| crystal | space group | system | functional | remark | total magnetic moment per cell [μB] | maximum local spin moment [μB] |
|---|---|---|---|---|---|---|
| trigonal AlBN2 | P3m1 | neutral N vacancy (VN) (next to 1 B), 36-atom host supercell | LAK | - | 1 | 0.308 |
| tetragonal Cs2BrClF2 | I4mm | neutral F vacancy (VF) (next to 1 Cl and 5 Cs), 30-atom host supercell | AM05 | - | 1 | 0.587 |
| Zn2In2O5 | R3m | P substituting for O (site 5 of 5), 1 in 20 | PBEsol | - | 1 | 0.291 |
| Hf4S2Se5Te | Pm | Br substituting for Se (site 5 of 5), 1 in 10 | rVV10 | doubtful | 0.151 | 0.028 |